non-crystalline SiO₂ with 4.1 surface OH groups per square nanometer, reaction phenol → OPh* + H* (by O-H scission, opening one of the surface's Si-O bonds), 1.45 nm² cell | rev-vdW-DF2//r²SCAN+rVV10 (remark: r2SCAN+rVV10 missed its lab check on barriers; a lower path may exist; one patch of a glass that a learned potential made; the slab has a lower form) | saddle-point energy relative to the isolated reactants: 0.50 eV
non-crystalline HfO₂ with 6.7 surface OH groups per square nanometer, reaction Hf(NEtMe)4 → HfC12H32N4(H)* (in which the surface's O-H bond parts, with what it took from the surface in brackets; Hf(NEtMe)4 = tetrakis(ethylmethylamido)hafnium) at a full inhibitor layer of (dimethylamino)trimethylsilane (bound by SiMe3(NMe2) + H* → SiC3H9* + C2H7N; 2.5 per nm²), less one molecule per cell,, 1.19 nm² cell | ωB97M-V//r²SCAN+rVV10 (remark: not checked against measurements; one patch of a glass that a learned potential made) | saddle-point energy relative to the isolated reactants: -0.48 eV | ΔE_TS, inhibited minus uninhibited surface, each at its best site: 1.17 eV
bare Ru(0001), reaction Ru(tmm)(CO)3 → Ru(tmm)(CO)2* + CO* (Ru(tmm)(CO)3 = tricarbonyl(trimethylenemethane)ruthenium) at a full inhibitor layer of (dimethylamino)trimethylsilane (bound by SiMe3(NMe2) → SiC5H14N* + ½ H2; 1.9 per nm²), 1.57 nm² cell | rev-vdW-DF2//r²SCAN+rVV10 (remark: not checked against measurements; the inhibitors move aside, over an unknown barrier; the top may be a constrained point on the way into the layer) | saddle-point energy relative to the isolated reactants: 0.97 eV | ΔE_TS, inhibited minus uninhibited surface, each at its best site: 4.31 eV
bare W(110) slab, reaction SiH3(NiPr2) → SiH2(NiPr2)* + H* (SiH3(NiPr2) = (diisopropylamino)silane) at a full inhibitor layer of butanethiol (bound by BuSH → C4H9* + S* + ½ H2; 2.7 per nm²), less one molecule per cell,, 1.48 nm² cell | optB88-vdW//r²SCAN+rVV10 (remark: not checked against measurements; from a constrained structure, not a true saddle) | saddle-point energy relative to the isolated reactants: -2.61 eV | barrier height measured from the adsorbed state: 0.10 eV
amorphous Si3N4 with 4.3 NH2 and 4.3 NH per nm², reaction WF6 → WF5* + F* (opening one of the surface's Si-N bonds), 1.16 nm² cell | HSE06-D3(BJ)//r²SCAN+rVV10 (remark: r2SCAN+rVV10 missed its lab check on barriers; a higher saddle may lie on the way; an unconfirmed saddle; its edge-sharing tetrahedra may be unusually reactive; one patch of a glass that a learned potential made; the slab has a lower form) | saddle-point energy relative to the isolated reactants: -0.49 eV
clean TiN (100) facet, reaction [CH3O]* + Ru(EtCp)2 → EtCp* + [CH3O]Ru(EtCp) (Ru(EtCp)2 = bis(ethylcyclopentadienyl)ruthenium) at a full inhibitor layer of trimethoxy(propyl)silane (bound by Si(nPr)(OMe)3 → SiC5H13O2* + CH3O*; 1.7 per nm²), 1.78 nm² cell | rev-vdW-DF2//r²SCAN+rVV10 (remark: not checked against measurements; from a constrained structure, not a true saddle) | saddle-point energy relative to the isolated reactants: 5.66 eV
bare Cu(111), reaction MoO2Cl2 → MoO2Cl* + Cl* at a full inhibitor layer of acetylacetone (enol) (bound by Hacac → C5H7O2* + ½ H2; 2.7 per nm²), less one molecule per cell,, 1.48 nm² cell | optB88-vdW//r²SCAN+rVV10 (remark: not checked against measurements; from a constrained structure, not a true saddle; the inhibitors move aside, over an unknown barrier) | saddle-point energy relative to the isolated reactants: -1.54 eV | ΔE_TS, inhibited minus uninhibited surface, each at its best site: -0.75 eV
amorphous Al2O3 with 7.2 OH per nm², reaction [C2H5O]* + Mo(PhEt)2 → [C2H5O]Mo(PhEt)* + PhEt (Mo(PhEt)2 = bis(ethylbenzene)molybdenum) at a full inhibitor layer of ethanol (bound by EtOH + OH* → C2H5O* + H2O; 5.4 per nm²), 1.11 nm² cell | r²SCAN+rVV10 (remark: not checked against measurements; an unconfirmed saddle; one patch of a glass that a learned potential made; the slab has a lower form) | saddle-point energy relative to the isolated reactants: 2.03 eV